We ran HSE06 on Ga4BP5 (space group R3m) and found that its average electron effective mass is 0.24 m0.